First-principles data

Cs2LiInCl6 (space group R-3m) by HSE06 → theoretical smallest direct gap 4.906 eV